Simulation summary

formula & space group & system & method & remark & E_form [eV] \\
\hline
Ba3YSb3 & C2/c & neutral Y vacancy, 28-atom cell, from the pure elements & r²SCAN+SOC & doubtful: it includes the strain energy of another functional's geometry & 4.35 \\
Sc3ZnGa2 intermetallic & P4/mmm, tetragonal & neutral gallium vacancy defect, 24-atom cell, μ_i = μ_i(pure element) & rVV10 & doubtful: it includes the strain energy of another functional's geometry & 1.55 \\